| crystal | system | theory | remark | result |
|---|---|---|---|---|
| corundum (aluminum oxide) | interstitial platinum, charge -1, spin 1/2, about C1 symmetry, nucleus: Al with 5 O at 1.79 to 2.07 Å, 2.31 Å from the atom with the most spin | PBEsol on HSE06 geometries | this charge is never the stable one | aluminum-27 nuclear quadrupole coupling eQV_zz/h -11.2 MHz; Voronoi spin population of the atom 0.039 electrons |
| gallium(III) nitride | iron-for-gallium substitution paired with a native nitrogen interstitial, charge -1, spin 3/2, about Cs symmetry, nucleus: Ga with 4 N at 1.91 to 1.98 Å, 3.24 Å from the atom with the most spin, mean of 2 alike | HSE | the isotropic part lacks core polarization | ⁶⁹Ga principal hyperfine coupling constant (smallest in magnitude) 5.66 MHz; intermediate-magnitude principal value of the ⁶⁹Ga hyperfine tensor 6.78 MHz; ⁶⁹Ga principal hyperfine coupling constant (largest in magnitude) 8.36 MHz |
| Ge DB (back bonds: 2 Ge, 1 O) + Cl near the Al2O3/Ge(001) interface | depth 0.2 Å in the Ge, lower (001) face against Al2O3, interface 2 | HSE | one site in one model | net spin polarization N↑ − N↓ in charge state 0 0.00 μB; nearest-neighbour distance of the Cl atom (Cl–Ge), q = 0 2.171 Å; IAO atomic charge of Cl for the defect in charge state 0 -0.16 e |
| reactant complex of the gas-phase reaction Si(CH3)2(N(CH3)2)2 + Si(NH2)(OSiH3)3 → Si(CH3)2(NH2)(N(CH3)2) + Si(OSiH3)3(N(CH3)2) | singlet; second reactant: a molecular model of an amino group on oxide; surface modeled: silicon oxynitride | ωB97M-V//ωB97X-D3(BJ) | not checked against measurements | ΔH(298 K) relative to separated reactants -31.4 kJ mol⁻¹ |